| Compound | System | Functional | Remark | Result |
|---|---|---|---|---|
| near-interface As vacancy in HfO2/GaAs(110) | d = 3.1 Å from interface 1 on the GaAs side, upper GaAs (110) face contacting HfO2, 4×Ga coordination | DFT-HSE06 | one site in one model; the defect moves or rebonds away from this site; this method missed its lab check | Fermi contact coupling of 69Ga at the atom carrying the most spin, charge state -2 2169.0 MHz |
| Ga on As's site near the interface of Al2O3 on cation-terminated In0.5Ga0.5As(001) | 8.0 Å into the In0.5Ga0.5As from interface 1, the upper cation-terminated (001) face of In0.5Ga0.5As against Al2O3, at a site bonded to 2 Ga + 2 In | DFT-HSE06 | one site in one model; this method missed its lab check | Fermi contact coupling of 69Ga at the atom carrying the most spin, charge state +1 -58.6 MHz |
| missing oxygen atom with 2 added hydrogen atoms near the GaN(0001)/Al2O3 interface | Al2O3/GaN interface #1 (Ga-polar, (0001)), 1.1 Å on the amorphous Al2O3 side | DFT-HSE06 | one site in one model; this method missed its lab check | Fermi contact coupling of 69Ga at the atom carrying the most spin, charge state +1 2880.9 MHz |
| V_O + H near the SiO2/GaN(1-100) interface | 0.7 Å into the a-SiO2 from interface 1 | DFT-HSE06 | one site in one model; the passivant doesn't stay bonded at the defect; its depth differs with its charge; this method missed its lab check | Fermi contact coupling of 69Ga at the atom carrying the most spin, charge state +2 3794.0 MHz |